First-principles data

Within the study of adsorption in HSE06 (starting from r2SCAN's structures), the (103) facet of Zr₂TiN [Immm, orthorhombic] is found to have an adsorption energy of CO by HSE06 of -4.061 eV.

Within the study of adsorption in HSE06 (starting from r2SCAN+rVV10's structures), the (0001) facet of Ge₃Te₄ [R-3m, rhombohedral] (slab: large) is found to have an adsorption energy of CO by HSE06 of 0.01 eV.

The (11-20) facet of Ba₁₂MgAu₇ [R-3, rhombohedral] was studied in the study of adsorption in HSE06 (starting from r2SCAN's structures), where its adsorption energy of CO by HSE06 equals -1.25 eV.

Within the study of adsorption in HSE06 (starting from r2SCAN's structures), the (010) facet of BaTbAgTe₃ [Cmcm, orthorhombic] (slab: large) is found to have an adsorption energy of CO by HSE06 of -0.24 eV.

Within the study of adsorption in HSE06 (starting from r2SCAN's structures), the (10-1) facet of Sr₃Ga₂As₄ [C2/c, monoclinic] is found to have an adsorption energy of CO by HSE06 of -0.31 eV.

Within the study of adsorption in HSE06 (starting from r2SCAN+rVV10's structures), the (11-20) facet of Mg₄CdTe₅ [P3m1, trigonal] is found to have an adsorption energy of CO by HSE06 of -0.36 eV.

Within the study of adsorption in HSE06 (starting from r2SCAN's structures), the (001) facet of chalcopyrite CdSnP₂ is found to have an adsorption energy of CO by HSE06 of -0.16 eV.

The (010) facet of MgZr₂N₃ [Pnma, orthorhombic] was studied in the study of adsorption in HSE06 (starting from r2SCAN's structures), where its adsorption energy of CO by HSE06 equals -0.584 eV.

Within the study of adsorption in HSE06 (starting from r2SCAN+rVV10's structures), the (10-1) facet of HgIn₄Te₃ [P2/c, monoclinic] is found to have an adsorption energy of CO by HSE06 of -0.03 eV.

Within the study of adsorption in HSE06 (starting from r2SCAN's structures), the (110) facet of KCuO [I4/mmm, tetragonal] is found to have an adsorption energy of CO by HSE06 of -1.11 eV.

The (010) facet of Hg₄GeS₆ [Cc, monoclinic] was studied in the study of adsorption in HSE06 (starting from r2SCAN's structures), where its adsorption energy of CO by HSE06 equals -0.06 eV.

The (10-14) facet of NaZn₄As₃ [R-3m, rhombohedral] was studied in the study of adsorption in HSE06 (starting from r2SCAN's structures), where its adsorption energy of CO by HSE06 equals -0.15 eV.

The (010) facet of Mg₂ZnTe₃ [Cc, monoclinic] was studied in the study of adsorption in HSE06 (starting from r2SCAN's structures), where its adsorption energy of CO by HSE06 equals -0.39 eV.

The (10-11) facet of hexagonal close-packed Zr was studied in the study of adsorption in HSE06 (starting from r2SCAN's structures), where its adsorption energy of CO by HSE06 equals -4.085 eV.

The (11-20) facet of Bi₃SbTe₆ [R3m, rhombohedral] (slab: large) was studied in the study of adsorption in HSE06 (starting from r2SCAN+rVV10's structures), where its adsorption energy of CO by HSE06 equals -0.03 eV.

The (110) surface of CuAlTe2 [I-42d] was studied in the study of adsorption in HSE06 (starting from r2SCAN+rVV10's structures), where its adsorption energy of CO by HSE06 equals -0.49 eV.